First-principles data

| Crystal | System | Method | Remark | Relaxation volume [Å³] |
|---|---|---|---|---|
| body-centered cubic W | V(W)–Ni(W) complex, most stable configuration on the diffusion path | DFT-r2SCAN | the same calculation in PBEsol missed its lab check | -9.6 |